When tetragonal Rb₂PdF₄ (space group P4/mmm, tetragonal) is calculated with r2SCAN, the energy cost of F₂ loss is 5.16 eV per molecule and the first-step weight loss due to F₂ release is 10.8 %.
When rhombohedral NaPdF₆ (space group R3̄, rhombohedral) is calculated with r2SCAN, the energy cost of F₂ loss is 0.28 eV per molecule and the first-step weight loss due to F₂ release is 7.8 %.